DFT (PBEsol) predicts that tetragonal Rh$_3$Mg$_2$In in P4/mmm has an enthalpy of formation of -0.4 eV per atom.
hybrid DFT (HSE06) gives trigonal RbKPb$_2$As$_2$ in P3m1 an enthalpy of formation of -0.4 eV per atom.
WC predicts that YAl3O6 in R-3 (remark: doubtful: it includes the strain energy of another functional's geometry) has an enthalpy of formation of -3.1 eV per atom.
PET-MAD-S 1.6 (machine-learned potential) predicts that CuAlBr4 in I-4 has an enthalpy of formation of -1.1 eV per atom.
hybrid DFT (HSE06) predicts that cubic Li$_6$PSe$_5$Cl in F$\bar{4}$3m has an enthalpy of formation of -1.1 eV per atom.
DFT-LDA gives tetragonal Hf$_2$NbGe$_2$ in P4/mbm (remark: doubtful: it includes the strain energy of another functional's geometry) an enthalpy of formation of -0.7 eV per atom.
r²SCAN+rVV10 predicts that monoclinic HfZr$_2$NbSe$_8$ in P2/m (remark: doubtful: it includes the strain energy of another functional's geometry) has an enthalpy of formation of -1.4 eV per atom.
MACE-MPA-0 (machine-learned potential) gives Fe4InGaN2 in P-6m2 an enthalpy of formation of 0.0 eV per atom.